## Ba3YRuO6 (R-3c)
DFT-HSE06 results
maximum IR mode intensity calculated with HSE06: 1845 km/mol per formula unit
total IR intensity per unit volume (HSE06): 42.79 km/mol per Å³
relative contribution of the most intense peak to the total infrared intensity at the HSE06 level: 24 %
frequency of the highest optical mode at Γ calculated with the HSE06 hybrid functional, neglecting LO–TO splitting: 569 cm⁻¹

## ZnHgCuAgBr6 (C2)
DFT-HSE06 results
maximum IR mode intensity calculated with HSE06: 89 km/mol per formula unit
total IR intensity per unit volume (HSE06): 2.33 km/mol per Å³
relative contribution of the most intense peak to the total infrared intensity at the HSE06 level: 12 %

## nickel stannate (R-3)
DFT-HSE06 results
maximum IR mode intensity calculated with HSE06: 824 km/mol per formula unit
total IR intensity per unit volume (HSE06): 56.84 km/mol per Å³
relative contribution of the most intense peak to the total infrared intensity at the HSE06 level: 26 %
frequency of the highest optical mode at Γ calculated with the HSE06 hybrid functional, neglecting LO–TO splitting: 649 cm⁻¹